First-principles data

Pb$_{4}$GeSn$_{3}$ in No. 8 was studied in DFT (PBEsol), where its volume equals 36.4 Å³ per atom.